β-N<sub>4</sub>Si<sub>3</sub>, C<sub>Si</sub>–P<sub>Si</sub>, charge state -3, C1 symmetry by PBEsol at r2SCAN's lattice (remark: the defect has a further local mode, which wasn't calculated; further local modes may be missing) -> shortest P–N bond length at the defect 1.540 Å, interatomic distance d_C–N from the defect C, averaged over 2 adjacent N atoms 1.502 Å